First-principles data

Calculations on Pd7MnTe2 (#139) with r2SCAN meta-GGA yield an electronic density of states at the Fermi level N(E_F) of 0.53 per eV per atom.
Calculations on Sn2V4CN (#164) with r2SCAN meta-GGA yield an elastic stiffness C11 of 243 GPa, an elastic stiffness C12 of 109 GPa, an elastic stiffness C13 of 82.0 GPa, an elastic stiffness C33 of 255 GPa, an elastic stiffness C44 of 67.7 GPa and an elastic stiffness C14 of -2.1 GPa.
With r2SCAN meta-GGA, we obtain for ZnZr4P (#124) a bulk modulus of 121 GPa.
Calculations on AlGaTeO6 (#102) with r²SCAN shifted to the HSE06 gap yield a refractive index extrapolated to infinite wavelength of 1.89, an ε_inf of 3.56, a refractive index at 589 nm of 1.92, an optical anisotropy Δn in the long-wavelength limit of 0.081, a double refraction for 589 nm light of 0.080 and an Abbe number V_d of 46.